First-principles data

TiC [Fm-3m], Fe migration by the vacancy mechanism, on C's site, paired with a vacancy of C by r2SCAN (remark: this method missed its lab check; a lower path may be missing) → Ea for diffusion at constant cv 2.13 eV
TaN [P-6m2], Bi migration by the vacancy mechanism, on N's site, paired with a vacancy of N by r2SCAN (remark: this method missed its lab check; a structure wasn't relaxed in its final electronic state) → Ea for diffusion at constant cv 4.13 eV